H_i in zinc-blende aluminum monophosphide (space group F-43m) (charge state -1) was studied in HSE06 (remark: rough, as an atom is too loosely held to be harmonic), where its on-site force constant of H (softest direction) equals 2.4 eV/Å², its on-site force constant of H (intermediate direction) equals 3.1 eV/Å² and its on-site force constant of H (stiffest direction) equals 3.4 eV/Å².